Relaxed structures from a DFT study of these cases:
- the reaction La* + 3 Cl* → La vacancy + LaCl3(g) at a top La atom (originally bonded to 8 Cl) on LaCl3(10-10)
- the reaction La* + 3 Cl* + 2 SMe2(g) → La vacancy + LaCl3(SMe2)2(g) at a top La atom (originally bonded to 8 Cl) on LaCl3(10-10)
- the etch reaction LaCl3(s) + 2 SMe2(g) → LaCl3(SMe2)2(g) of bulk LaCl3 (P63/m)
- a top La atom (originally bonded to 8 Cl) carrying 1 SMe2 on LaCl3(10-10)

They can include metastable forms and reference structures, such as a clean host or a free molecule. Learned potentials proposed many of the starting structures, and made any amorphous part.

A molecule (C4Cl3H12LaS2), relaxed in r2SCAN+rVV10:
22
C4Cl3H12LaS2
La -0.028 -1.173 -0.579
Cl -0.5 0.592 1.352
Cl 1.253 -0.234 -2.685
Cl -0.899 -3.619 -0.226
S 2.755 -1.327 0.671
C 2.444 -1.437 2.447
C 3.208 0.415 0.523
H 1.684 -0.715 2.742
H 3.373 -1.266 2.988
H 2.092 -2.447 2.65
H 3.321 0.622 -0.54
H 2.422 1.044 0.939
H 4.152 0.589 1.037
S -2.486 0.07 -1.893
C -1.917 1.782 -1.977
C -3.69 0.187 -0.552
H -1.552 2.105 -1.002
H -1.104 1.807 -2.701
H -2.733 2.419 -2.314
H -4.521 0.817 -0.866
H -3.218 0.588 0.345
H -4.056 -0.82 -0.358

A molecule (C4Cl3H12LaS2), relaxed in r2SCAN+rVV10:
22
C4Cl3H12LaS2
La -1.1 1.116 1.139
Cl 0.766 2.757 0.262
Cl -3.472 1.508 0.034
Cl -1.297 0.629 3.712
S 1.285 -0.797 1.556
C 2.156 0.127 2.839
C 2.428 -0.556 0.18
H 1.534 0.097 3.731
H 2.299 1.161 2.524
H 3.116 -0.347 3.034
H 2.004 -1.056 -0.688
H 3.385 -1.014 0.425
H 2.548 0.507 -0.026
S -0.875 -0.725 -1.339
C -2.47 -1.532 -1.59
C -0.989 0.61 -2.552
H -2.543 -2.34 -0.864
H -2.505 -1.949 -2.594
H -3.275 -0.816 -1.43
H -0.1 1.228 -2.437
H -1.015 0.185 -3.554
H -1.88 1.208 -2.362
